ZnGa₂SiN₄ (I4̄2m); HSE06 hybrid DFT; calculated energy band gap 3.9 eV